Calculated properties

Within rVV10, triclinic C$_{16}$H$_4$F$_6$As$_2$S$_2$ in P$\bar{1}$ is found to have an enthalpy of formation of -0.3 eV atom⁻¹. Within r2SCAN, ZrTi3B2 in P1 (P1 order with 46% unlike pairs) is found to have an enthalpy of formation of -0.5 eV atom⁻¹. Within SCAN+rVV10, monoclinic Cd$_2$V$_3$O$_8$ in C2/m (remark: doubtful: it includes the strain energy of another functional's geometry) is found to have an enthalpy of formation of -2.3 eV atom⁻¹. Within HSE06, anti-La2O3-type trimagnesium dinitride is found to have an enthalpy of formation of -0.6 eV atom⁻¹. In the lab, Mg3N2 (Ia-3) shows a formation enthalpy of -461.08 kJ/mol (298 K). tetragonal Mg$_2$ScTiIr$_2$Zn$_2$ in P$\bar{4}$m2 was studied in r2SCAN, where its enthalpy of formation equals -0.5 eV atom⁻¹. Within rSCAN, monoclinic SrPbHgO$_2$Cl$_2$ in Cm (remark: doubtful: it includes the strain energy of another functional's geometry) is found to have an enthalpy of formation of -1.8 eV atom⁻¹. orthorhombic Ga$_6$AsSb$_5$ in Pmm2 was studied in LDA, where its enthalpy of formation equals -0.2 eV atom⁻¹. Within PBEsol, MnCo2InN in P4/mmm is found to have an enthalpy of formation of -0.2 eV atom⁻¹. Within PET-MAD-S 1.6+D3(BJ) (machine-learned potential), tetragonal Ca$_3$PBrCl$_2$ in P4/mmm is found to have an enthalpy of formation of -2.3 eV atom⁻¹. Within rVV10, rhombohedral NiTeBr in R3m is found to have an enthalpy of formation of -0.3 eV atom⁻¹. orthorhombic Sn$_2$BAs in Cmcm was studied in HSE06, where its enthalpy of formation equals 0.4 eV atom⁻¹. triclinic CZGS in P1 was studied in PET-MAD-S 1.6 (machine-learned potential), where its enthalpy of formation equals -0.6 eV atom⁻¹. trigonal ordered Si$_{0.25}$Ge$_{0.75}$ in P3m1 was studied in r2SCAN, where its enthalpy of formation equals 0.0 eV atom⁻¹. Within rev-vdW-DF2, tetragonal SbGaO$_3$ in P4mm is found to have an enthalpy of formation of -1.7 eV atom⁻¹. Within MACE-MPA-0 (machine-learned potential), Ce2IrRh5B2 in I4/mmm is found to have an enthalpy of formation of -0.8 eV atom⁻¹. rhombohedral Cd$_4$SnSe$_2$Te$_3$ in R3m was studied in BEEF-vdW (remark: doubtful: it includes the strain energy of another functional's geometry), where its enthalpy of formation equals -0.4 eV atom⁻¹.